DFT results

Calculations on an O vacancy near the interface of nitrided SiO2 on the polar faces of 4H-SiC (4.6 Å into the amorphous SiO2 from interface 1, the Si face, (0001), of 4H-SiC against nitrided SiO2, at a site bonded to 2 Si) with HSE (remark: one site in one model; one charge is only metastable; this method missed its lab check) yield a Fermi level above the 4H-SiC VBM at which charge states +1 and 0 have equal formation energy of -0.50 eV, a +1/0 ionization level below the CBM of 4H-SiC of 3.63 eV, an E_t − E_v (+1/0), a-SiO2 of 2.02 eV, a trap level (+1/0) below E_C of a-SiO2 of 5.45 eV, a Fermi level above the 4H-SiC VBM at which charge states 0 and -1 have equal formation energy of 4.11 eV and a 0/-1 ionization level below the CBM of 4H-SiC of -0.97 eV.